Computed values

TM run on Nb₄Al₃ (P6/mmm) finished: volume = 16.6 Å³/atom
DFT (PBEsol) run on Sb₃Se₂ (R-3m), -3.6% biaxial strain in the (0001) plane finished: N(E) within ~0.2 eV of E_F = 0.499 states/eV per atom, mean biaxial stress (tension positive) = -2.199 GPa
DFT (PBEsol) run on Bi₂O₂S (P-3m1) finished: lowest ω_opt(Γ) (< 0 if imaginary) = 70.22 cm^-1
GLLB-SC run on ordered SrSe₀.₂₅S₀.₇₅ (Pm-3m) finished: calculated band gap = 4.84 eV
hybrid DFT (HSE06) run on NbRu7 (P-6m2) finished: calculated band gap = 0.00 eV
EAM (force field) run on TiCoAl₅ (P4/mmm) (remark: doubtful: it relaxed to a cell whose proportions differ from the given one's by over 8%) finished: bulk elastic modulus = 78 GPa
hybrid DFT (HSE06) run on BaSrMgMoO₆ (F-43m) finished: volume = 12.7 Å³/atom
OFR2 run on Nb3AlC (Pm-3m) finished: formation enthalpy = -0.24 eV atom⁻¹
DFT (r2SCAN) run on SrLaCu (Cmcm) finished: lowest ω_opt(Γ) (< 0 if imaginary) = 35.74 cm^-1
DFT (r2SCAN) run on zinc-blende CdO finished: highest phonon frequency at q = 0 for the cell used in the calculation = 468.4 cm^-1
BEEF-vdW run on NaAuF6 (R-3) (remark: doubtful) finished: effective mass of electrons = 2.19 m_0
DFT (r2SCAN) run on Ag₃Ga (Pm-3m), +0.8% biaxial strain in the (111) plane finished: calculated band gap = 0.00 eV
DFT (PBEsol) run on Ca₄Nb₂S₉ (P6₃/m) finished: effective mass of electrons = 0.67 m_0
DFT (r2SCAN) run on SrHfO₃ (Cmcm), +1.5% biaxial strain in the (001) plane finished: volume = 13.8 Å³/atom
DFT (PBEsol) run on Ba₄MgS₅ (R-3m) finished: effective mass of electrons = 0.45 m_0
DFT (r2SCAN) run on BaPtZnGa₂ (I-4m2) finished: volume = 21.9 Å³/atom
DFT (PBEsol) run on AgZn₃InS₅ (P1) finished: volume = 20.9 Å³/atom
DFT (r2SCAN) run on ordered SrNiRuSi₁.₅Ge₀.₅ (C2), +1.5% biaxial strain in the (001) plane, other dimensions held finished: calculated band gap = 0.00 eV
hybrid DFT (HSE06) run on NaFeO₃ (R-3) finished: calculated minimum direct band gap = 2.856 eV, max. atomic spin moment m_s = 2.720 Bohr magnetons
DFT (PBEsol) run on metacinnabar (HgS), +1% uniaxial strain along [001], other dimensions held finished: strain-induced change in total energy = 0.347 meV/atom, uniaxial stress (tension positive) = 0.693 GPa
DFT (PBEsol) run on TiNb₂AlC₂ (P3m1) finished: N(E) within ~0.4 eV of E_F = 0.341 states/eV per atom, Voigt–Reuss–Hill shear modulus = 136.7 GPa, Hill Young's modulus E_H = 333.0 GPa, C11 = 377.6 GPa, C12 = 96.27 GPa, C13 = 124.5 GPa
HSE12s run on Nb₂PdSi₂ (Immm), +0.75% uniaxial strain along [100] finished: volume = 15.0 Å³/atom
hybrid DFT (HSE06) run on TiAuB (P-3m1) finished: N(E) within ~0.2 eV of E_F = 0.298 states/eV per atom
SCAN+rVV10 run on Cu₂CoHfSe₄ (I-42m) finished: max. atomic spin moment m_s = 2.295 Bohr magnetons
MS1 run on Mg6PdIn2 (P-62m) finished: volume = 21.3 Å³/atom
DFT (r2SCAN) run on VGaF₆ (R-3) finished: volume = 12.0 Å³/atom
r2SCAN+SOC run on Zr₂Co₂Au (Immm) finished: max. atomic spin moment m_s = 0.929 Bohr magnetons, magnitude of the largest atomic orbital magnetic moment = 0.045 Bohr magnetons
DFT (r2SCAN) run on Pt2Al3 (I4/mmm) finished: lowest ω_opt(Γ) (< 0 if imaginary) = 81.32 cm^-1
WC run on CaCd₂Al₂Se₆ (P1) finished: calculated band gap = 1.61 eV
DFT (PBEsol) run on Ba₃CdN₂O (P4/mmm) finished: Voigt–Reuss–Hill shear modulus = 31.14 GPa, Hill Young's modulus E_H = 79.99 GPa, C11 = 92.76 GPa, C12 = 35.25 GPa, C13 = 39.78 GPa
DFT (PBEsol) run on Co₂Ir (P-6m2) (remark: not the ground state) finished: net magnetization = 1.06 μB per atom
WC run on ScTiPd₄Al₂ (P4/mmm) finished: N(E) within ~0.2 eV of E_F = 0.593 states/eV per atom